Computed values

At the HSEsol level, AgZn2AlTe4 in I-42m (pressurized to 1.5 GPa) shows a lowest zone-center optical phonon frequency (negative if imaginary) of 42.58 1/cm.
According to r2SCAN, Na3TeF in Pm-3m (pressurized to 2 GPa) has a lowest zone-center optical phonon frequency (negative if imaginary) of 125.2 1/cm, a ⟨ε∞⟩ of 3.704, a static refractive index n(0) averaged over directions of 1.925 and a refractive index difference ne − no of 0.000.